First-principles data

We ran r2SCAN-D4//ωB97X-D3(BJ) on the gas-phase dissociative ionization e⁻ + SnH2(OMe) → SnH(OMe)⁺ + H + 2 e⁻ (remark: not checked against measurements) and found that its thermochemical threshold energy at 0 K is 9.98 eV. When the gas-phase dissociative ionization e⁻ + SiEt(OMe)3 → SiEt(OMe)2⁺ + OCH3 + 2 e⁻ is calculated with r2SCAN-D4//ωB97X-D3(BJ) (remark: not checked against measurements), the thermochemical threshold energy at 0 K is 10.86 eV. We ran CCSD(T)//ωB97X-D3(BJ) on the gas-phase dissociative ionization e⁻ + TeH(NMe2) → TeH + NMe2⁺ + 2 e⁻ (remark: not checked against measurements; a ground state's spin is unsure; the ion is taken intact, though it has a lower isomer) and found that its thermochemical threshold energy at 0 K is 10.64 eV. When the gas-phase ion-pair formation e⁻ + HfCp2H → HfCpH⁺ + Cp⁻ + e⁻ is calculated with r2SCAN-D4//ωB97X-D3(BJ) (remark: not checked against measurements), the thermochemical threshold energy at 0 K is 9.26 eV. We ran CCSD(T)//ωB97X-D3(BJ) on the gas-phase dissociative electron attachment e⁻ + CrO2Me2 → Cr(O)Me2 + O⁻ (remark: not checked against measurements; some of this molecule's thresholds have a large triples correction) and found that its thermochemical threshold energy at 0 K is 4.17 eV. We ran PBE0-D3(BJ)//ωB97X-D3(BJ) on the gas-phase ion-pair formation e⁻ + MoOCl(OiPr) → MoOCl⁻ + OiPr⁺ (rearranged) + e⁻ (remark: not checked against measurements; a ground state's spin is unsure) and found that its thermochemical threshold energy at 0 K is 8.45 eV. We ran PBE0-D3(BJ)//ωB97X-D3(BJ) on dissociative ionization of gaseous RhBr(CO) by electron impact to give RhBr + CO⁺ + 2 e⁻ (remark: not checked against measurements) and found that its thermochemical threshold energy at 0 K is 15.97 eV. When dissociative ionization of gaseous W(CO)(NH3) by electron impact to give W(CO) + NH3⁺ + 2 e⁻ is calculated with CCSD(T)//ωB97X-D3(BJ) (remark: not checked against measurements; a ground state's spin is unsure), the thermochemical threshold energy at 0 K is 11.57 eV. We ran B2GP-PLYP-D3(BJ)//ωB97X-D3(BJ) on CH⁺ formation from an isolated C2H2 molecule (e⁻ + C2H2 → CH + CH⁺ + 2e⁻) (parent molecule: acetylene) (remark: this method's mean absolute error is over its lab check's limit) and found that its thermochemical threshold energy at 0 K is 20.66 eV. When the gas-phase electron-impact dissociative ionization Zn(OAc) + e⁻ → OAc⁺ (rearranged) + Zn + 2e⁻ is calculated with r2SCAN-D4//ωB97X-D3(BJ) (remark: not checked against measurements), the thermochemical threshold energy at 0 K is 9.99 eV. When the gas-phase ion-pair formation e⁻ + Ir(OMe)3 → Ir(OMe)2⁻ + OCH3⁺ (rearranged) + e⁻ is calculated with PBE0-D3(BJ)//ωB97X-D3(BJ) (remark: not checked against measurements), the thermochemical threshold energy at 0 K is 8.40 eV. When electron-impact cracking of SO2Cl2 gas to SOCl2⁺ + O + 2e⁻ is calculated with PBE0-D3(BJ)//ωB97X-D3(BJ) (remark: not checked against measurements), the thermochemical threshold energy at 0 K is 14.57 eV.